SrGa₂As₂O₇ (Pnma, no. 62), (010) surface by DFT-r2SCAN → ionization potential 6.6 eV
BaSeO4 (Pnma), (210) surface by DFT-r2SCAN → ionization potential 7.6 eV
rocksalt YN (Fm3̄m, no. 225), (100) surface by DFT-r2SCAN → ionization potential 3.3 eV
Ca3Lu4O9 (R32), (01-12) surface by DFT-r2SCAN → ionization potential 4.7 eV
tetragonal SiS₂ (I4̄2d, no. 122), (110) surface by DFT-r2SCAN → ionization potential 7.0 eV
tetragonal CaWO₄, (001) surface by DFT-r2SCAN → ionization potential 7.9 eV
BaZnO₂ (P3₁21, no. 152), (011̄2) surface by DFT-r2SCAN → ionization potential 4.5 eV
AgCdAlTe₃ (Cm, no. 8), (010) surface by DFT-r2SCAN → ionization potential 5.4 eV
hexagonal perovskite Ba₅Nb₄O₁₅, (0001) surface by DFT-r2SCAN → ionization potential 5.1 eV
La₂ZnNiO₆ (R3̄, no. 148), (101̄4) surface, ISPIN = 1 by r2SCAN+U → ionization potential 6.4 eV
wurtzite-derived Mg₂SbN₃, (100) surface by DFT-r2SCAN → ionization potential 5.1 eV
NaCa₄B₃N₆ (Im3̄m, no. 229), (211) surface by DFT-r2SCAN → ionization potential 4.5 eV